First-principles data

crystal; space group; case; functional; remark; result
an adatom of H on free-standing monolayer SnS (puckered); -; -; r2SCAN+rVV10; "one charge is never the lowest in HSE06 (negative U); such values missed their lab check"; "(+/0) thermodynamic transition level above the valence band edge 1.14 eV; (+/0) thermodynamic transition level below the conduction band edge 0.73 eV; defect level ε(+1/0) with respect to the vacuum level -3.81 eV; (0/-) thermodynamic transition level above the valence band edge 0.84 eV; (0/-) thermodynamic transition level below the conduction band edge 1.03 eV; defect level ε(0/-1) with respect to the vacuum level -4.12 eV"
C on the Si site at the (011) twin boundary in MnP-type NiSi; -; 1.51 solute atoms per nm²; r2SCAN meta-GGA; not checked against measurements; E_seg (best site, relative to the matching site in bulk NiSi, negative if bound) -0.35 eV
a-Al2O3 with a surface OH coverage of 7.2 per nm²; -; "reaction CHO2* + H* → HCOOH at a full inhibitor layer of HCOOH (bound by HCOOH + OH* → CHO2* + H2O; 4.5 per nm²), 1.11 nm² cell"; rev-vdW-DF2//r2SCAN+rVV10; "r2SCAN+rVV10 missed its lab check on layers' densities and losses; one patch of a glass that a learned potential made; other bonds change too; the slab has a lower form"; "activation energy Ea 1.03 eV; reaction energy to the adsorbed products 0.94 eV; reaction energy after desorption of the gaseous product 1.35 eV; energy of desorption of the volatile product 0.41 eV"
cubic NbC; Fm-3m; V_C–H complex, H next to 6 Nb; r2SCAN meta-GGA; -; "d_min(H-Nb) 2.36 angstrom; H–vacancy distance (vacancy on the nearest ideal C site) 0.00 angstrom"
a-InZnO (In:Zn = 1:2); -; "Zn atom (neighbours O at 1.91, 1.91 and 1.95 Å; H at 1.83 Å; nearest metal In at 3.00 Å; 1.83 Å from the defect) at an O vacancy holding one H (charge +1; as H on metal; the missing O was bonded to 2 In and 2 Zn; nearest metals Zn at 1.9 Å, In at 2.1 Å, In at 2.3 Å, Zn at 2.9 Å and Zn at 3.5 Å)"; r2SCAN meta-GGA; "not checked against measurements; a learned potential made the glass; without the cell's charged background, about 0.2 eV higher per unit of positive charge; with the core hole its sign may differ"; "initial-state chemical shift of the Zn 1s binding energy from its mean in the defect-free film 0.59 eV; initial-state ΔBE(Zn 1s) vs. the same atom without the defect 0.64 eV"
clean Ru(0001); -; "C atom (in CH2O; bonded to 2 H and O, and to Ru of the surface) of the adsorbed product of the step OMe* → H2C=O* + H* (earlier: OMe is adsorbed alone), coverage 0.99 per nm²"; r2SCAN ΔSCF on r2SCAN+rVV10 geometries; the product may have lower forms; C 1s XPS peak position on a Fermi-referenced binding-energy scale calibrated with one measured line 284.26 eV
m-ZrO2(-111) hydroxylated with 4.5 bridging OH nm⁻²; -; reaction HfI4 → HfI3* + I*, 1.33 nm² cell, gas at 10 Pa; transition-state theory on ωB97M-V//r2SCAN+rVV10; r2SCAN+rVV10 missed its lab check on sticking probabilities; log10(k_−1/s⁻¹) for the reverse step at 250 °C 6.9
amorphous Ga-Zn oxide (Ga:Zn = 1:1); -; "Zn atom (neighbours O at 1.90, 1.93 and 1.94 Å; nearest metal Ga at 2.82 Å; 2.62 Å from the defect) at an O vacancy (charge +1; the missing O was bonded to 2 Ga and 1 Zn; nearest metals Ga at 1.8 Å, Ga at 1.9 Å, Zn at 2.6 Å, Ga at 3.5 Å and Ga at 3.8 Å)"; r2SCAN meta-GGA; "not checked against measurements; a learned potential made the glass; the isotropic part lacks core polarization; this form is never the stable one in HSE06"; "isotropic value of the ⁶⁷Zn hyperfine A tensor -2.9 MHz; ⁶⁷Zn hyperfine tensor eigenvalue closest to zero -2.0 MHz; ⁶⁷Zn HFC tensor principal value of intermediate magnitude -3.1 MHz; largest-magnitude principal value of the ⁶⁷Zn hyperfine tensor -3.5 MHz"
hydrogenated amorphous silicon carbonitride (SiCN:H) with 21% H (modelled as Si46N32C26H28); -; reaction Si-H + HF → Si-F + H2 of one molecule with one Si-H bond, at one 1.49 Å bond picked as typical, with the attacked Si bonded to H at 1.49, N at 1.81, C at 1.94 and C at 2.13 Å, and the leaving H to 1 Si, in the product; r2SCAN+rVV10; the glass is a bond-switching model; separation between the Si under attack and the incoming molecule's F 1.64 angstrom
clean TiN(100); -; ordered monolayer of the phosphonic acid C2H7O3P (R-PO(OH)2 → RPO3H* + ½ H2, R = ethyl), 3.74 molecules per nm², 1 per cell; BEEF-vdW on rev-vdW-DF2 geometries; "this kind of calculation missed its lab check; such changes were mostly too negative"; work function shift relative to the uncoated surface 0.49 eV
polar orthorhombic (Pca21) Hf0.5Zr0.5O2; -; (111) film at -1% biaxial strain, one quasi-random Hf16Zr16O64 cell; r2SCAN+rVV10; -; "mean net Bader charge of Hf 2.73 e; mean net Bader charge of Zr 2.69 e; mean net Bader charge of O -1.36 e"
gas-phase reaction WF5(OtBu) → WF5 + OtBu; -; -; ωB97M-V//PBE0-D3(BJ); "not checked against measurements; unsure, as CCSD(T) disagrees"; "DH_298 (bond dissociation enthalpy) 379.0 kJ/mol; Gibbs energy change on reaction at 298 K and 1 bar 321 kJ/mol; Gibbs energy change on reaction at 500 K and 1 bar 280 kJ/mol; Gibbs energy change on reaction at 700 K and 1 bar 239 kJ/mol"
gaseous ZnMe2(PMe3); -; name: dimethyl(trimethylphosphine)zinc; ωB97X-D3(BJ); -; zero-point energy EZP 5.037 eV
organosilicate glass (SiCOH) with two methyl groups to three Si (modelled as Si27C18O45H54); -; one H2O molecule; PBE0-D3(BJ) on r2SCAN+rVV10 geometries; "not checked against measurements; the glass is a bond-switching model"; median lowest-site insertion energy E_ins (5 cells, free-gas reference, negative = bound) -0.44 eV
gaseous Zr(SH); -; name: (sulfanyl)zirconium; PBE0-D3(BJ)//ωB97X-D3(BJ); not checked against measurements; vertical electron detachment energy of the rearranged anion 1.52 eV
H2F3⁻ attack on SiH(SiH3)2-H (a cluster representing silicon) with Si–H cleavage in water; -; 3 further explicit waters, etchant at 1 mol/L, associative path; ωB97M-V/C-PCM//B3LYP-D4; "this method missed its lab check; the change with temperature is unreliable"; log10 of the reaction rate per bond in 1/s from the Eyring equation at 80 °C with 1 M etchant -1.9